polar orthorhombic (Pca21) ZrO₂ with Ca on 3.12% of the cation sites and compensating vacancies on 1.56% of the O sites, (111) epitaxial film, +2% biaxial strain, alloy modeled by one Zr₃₁CaO₆₃ SQS | r2SCAN+rVV10 | Born effective charge Z* of Ca (average) 2.53 e | Born effective charge Z* of Zr (average) 5.34 e | Born effective charge Z* of O (average) -2.67 e
tetragonal (P42/nmc) Hf0.5Zr0.5O2 with Ca on 3.12% of the cation sites and compensating vacancies on 1.56% of the O sites, clamped to the polar phase's (001) plane at -1% biaxial strain, in its own lowest orientation, one quasi-random Zr16Hf15CaO63 cell | r2SCAN+rVV10 | Born effective charge Z* of Ca (average) 2.54 e | Born effective charge Z* of Hf (average) 5.27 e | Born effective charge Z* of Zr (average) 5.40 e | Born effective charge Z* of O (average) -2.67 e
tetragonal P42/nmc HfO₂ with Ca substituting 3.12% of the cation sites and charge-compensating vacancies on 1.56% of the O sites, epitaxially strained to the (001) plane of the polar phase at 0% biaxial strain, in its own lowest-energy orientation, single Hf₃₁CaO₆₃ SQS | r2SCAN+rVV10 | Born effective charge Z* of Ca (average) 2.54 e | Born effective charge Z* of Hf (average) 5.22 e | Born effective charge Z* of O (average) -2.61 e
P21/c HfO₂ with 6.25% of the cations replaced by Ca, charge-balanced by O vacancies at 3.12% site concentration, epitaxially strained to the (001) plane of the polar phase at 0% biaxial strain, in its own lowest-energy orientation, single Hf₃₀Ca₂O₆₂ SQS | r2SCAN+rVV10 | Born effective charge Z* of Ca (average) 2.52 e | Born effective charge Z* of Hf (average) 5.07 e | Born effective charge Z* of O (average) -2.53 e
Ca-Hf co-doped wurtzite Al₀.₇₅Sc₀.₂₅N with 4.17% Ca and 4.17% Hf on the cation sites, zero pressure, one Al₃₂Sc₁₂Hf₂Ca₂N₄₈ SQS | r2SCAN+rVV10 | average Born effective charge of Ca perpendicular to the c axis 2.13 e | mean c-axis Born effective charge of Ca 2.12 e | average Born effective charge of N perpendicular to the c axis -2.74 e | mean c-axis Born effective charge of N -2.91 e
polar orthorhombic (Pca21) HfO2 with Ca on 6.25% of the cation sites and compensating vacancies on 3.12% of the O sites, stress-free, one quasi-random Hf30Ca2O62 cell | r2SCAN+rVV10 | Born effective charge Z* of Ca (average) 2.54 e | Born effective charge Z* of Hf (average) 5.14 e | Born effective charge Z* of O (average) -2.57 e
wurtzite Al0.75Sc0.25N with Ca on 4.17% of the cation sites and Zr on 4.17% of the cation sites, stress-free, one quasi-random Al32Sc12Zr2Ca2N48 cell | r2SCAN+rVV10 | average Born effective charge of Ca perpendicular to the c axis 2.12 e | mean c-axis Born effective charge of Ca 2.12 e | average Born effective charge of N perpendicular to the c axis -2.76 e | mean c-axis Born effective charge of N -2.92 e
polar orthorhombic (Pca21) ZrO2 with Ca on 6.25% of the cation sites and compensating vacancies on 3.12% of the O sites, stress-free, one quasi-random Zr30Ca2O62 cell | r2SCAN+rVV10 (remark: the polar phase is strongly distorted) | Born effective charge Z* of Ca (average) 2.52 e | Born effective charge Z* of Zr (average) 5.35 e | Born effective charge Z* of O (average) -2.67 e
tetragonal P42/nmc Hf₀.₅Zr₀.₅O₂ with Ca substituting 3.12% of the cation sites and charge-compensating vacancies on 1.56% of the O sites, zero pressure, one Zr₁₆Hf₁₅CaO₆₃ SQS | r2SCAN+rVV10 | Born effective charge Z* of Ca (average) 2.53 e | Born effective charge Z* of Hf (average) 5.27 e | Born effective charge Z* of Zr (average) 5.40 e | Born effective charge Z* of O (average) -2.66 e